First-principles data

Formula & System & Functional & Result \\
\hline
the third transition state in the aqueous cleavage of the Si-N bond of SiH(OH)2-NHSiH3 (a cluster model of silicon nitride) by HO2⁻ (keeping its O-O bond) & 3 further explicit waters, etchant at 1 mol/L, associative path; at this point: Si-N breaks & ωB97M-V/SMD//B3LYP-D4 & Si(central)–N(leaving) Wiberg index 0.19; IAO atomic charge at the Si centre 1.61 e; charge of the departing N atom in the intrinsic atomic orbital basis -0.98 e \\
second intermediate in the aqueous cleavage of the Si-N bond of SiCl(OH)2-NHSiH3 (a cluster model of nitride with leftover Cl) by HO2⁻ (keeping its O-O bond) & 3 further explicit waters, etchant at 1 mol/L, associative path; at this point: adduct & ωB97M-V/SMD//B3LYP-D4 & Si(central)–N(leaving) Wiberg index 0.47; IAO atomic charge at the Si centre 1.73 e; charge of the departing N atom in the intrinsic atomic orbital basis -0.97 e \\
second intermediate in the aqueous cleavage of the Si-N bond of Si(NH2)(OH)2-NHSiH3 (a cluster model of silicon nitride) by HO2⁻ (keeping its O-O bond) & 3 further explicit waters, etchant at 1 mol/L, associative path; at this point: adduct & ωB97M-V/SMD//B3LYP-D4 & Si(central)–N(leaving) Wiberg index 0.34; IAO atomic charge at the Si centre 1.79 e; charge of the departing N atom in the intrinsic atomic orbital basis -0.94 e \\
transition state 2 of the aqueous Si(NH2)2(OH)-NHSiH3 + H3PO4 reaction (Si-N cleavage, silicon nitride cluster model) & 4 further explicit waters, etchant at 1 mol/L, associative path; at this point: 3 H transfers & ωB97M-V/SMD//B3LYP-D4 & Si(central)–N(leaving) Wiberg index 0.77; IAO atomic charge at the Si centre 1.76 e; charge of the departing N atom in the intrinsic atomic orbital basis -1.18 e \\
TS3 (aq.) of F⁻ etching of the Si-N bond in cluster SiF3-NHSiF3 modelling Si3N4 & 3 further explicit waters, etchant at 1 mol/L, associative path; at this point: 3 H transfers & ωB97M-V/SMD//B3LYP-D4 & Si(central)–N(leaving) Wiberg index 0.48; IAO atomic charge at the Si centre 1.94 e; charge of the departing N atom in the intrinsic atomic orbital basis -1.18 e \\
first intermediate in the aqueous cleavage of the Si-N bond of Si(NH2)(OH)2-NHSiH3 (a cluster model of silicon nitride) by HF2⁻ with NH4⁺ & 3 further explicit waters, etchant at 1 mol/L, its parts already together, associative path; at this point: adduct & ωB97M-V/SMD//B3LYP-D4 & Si(central)–N(leaving) Wiberg index 0.76; IAO atomic charge at the Si centre 1.84 e; charge of the departing N atom in the intrinsic atomic orbital basis -1.19 e; Wiberg bond index of the newly formed Si–F bond 0.48 \\
second intermediate in the aqueous cleavage of the Si-N bond of Si(OSiH3)(NH2)2-NHSiH3 (a cluster model of silicon oxynitride) by two HF & 3 further explicit waters, etchant at 1 mol/L, its parts already together, associative path; at this point: adduct & ωB97M-V/SMD//B3LYP-D4 & Si(central)–N(leaving) Wiberg index 0.82; IAO atomic charge at the Si centre 1.83 e; charge of the departing N atom in the intrinsic atomic orbital basis -1.17 e; Wiberg bond index of the newly formed Si–F bond 0.48 \\
intermediate no. 3 in the aqueous H3PO4 reaction that cleaves the Si-N bond of SiF3-NHSiH3, a silicon-nitride cluster model & 1 further explicit water, etchant at 1 mol/L, associative path; at this point: adduct & ωB97M-V/SMD//B3LYP-D4 & Si(central)–N(leaving) Wiberg index 0.45; IAO atomic charge at the Si centre 1.95 e; charge of the departing N atom in the intrinsic atomic orbital basis -0.94 e \\
TS4 for the aqueous cleavage of the Si-N bond in the Si(NH2)2(OH)-NHSiH3 cluster model of silicon nitride by HF & 4 further explicit waters, etchant at 1 mol/L, associative path; at this point: Si-N breaks & ωB97M-V/SMD//B3LYP-D4 & Si(central)–N(leaving) Wiberg index 0.10; IAO atomic charge at the Si centre 1.85 e; charge of the departing N atom in the intrinsic atomic orbital basis -1.01 e \\
fourth transition state in the aqueous cleavage of the Si-N bond of Si(NH2)3-NHSi(OH)3 (a cluster model of silicon nitride) by HF with H3O⁺ & 3 further explicit waters, etchant at 1 mol/L, its parts already together, associative path; at this point: 2 H transfers & ωB97M-V/SMD//B3LYP-D4 & Si(central)–N(leaving) Wiberg index 0.68; IAO atomic charge at the Si centre 1.78 e; charge of the departing N atom in the intrinsic atomic orbital basis -1.22 e \\
first intermediate in the aqueous cleavage of the Si-N bond of SiF2-NH in the ring SiF2NH(SiH2NH) (a cluster model of silicon nitride) by HF2⁻ & 3 further explicit waters, etchant at 1 mol/L, associative path; at this point: adduct & ωB97M-V/SMD//B3LYP-D4 & Si(central)–N(leaving) Wiberg index 0.57; IAO atomic charge at the Si centre 1.92 e; charge of the departing N atom in the intrinsic atomic orbital basis -1.17 e \\
Int-1 in the hydrolytic cleavage of the Si-N bond of the silicon nitride model Si(NH2)3-NH2 by water in solution & 6 further explicit waters, in pure water, associative path; at this point: adduct & ωB97M-V/SMD//B3LYP-D4 & Si(central)–N(leaving) Wiberg index 0.75; IAO atomic charge at the Si centre 1.72 e; charge of the departing N atom in the intrinsic atomic orbital basis -1.00 e; Wiberg bond index of the newly formed Si–O bond 0.68 \\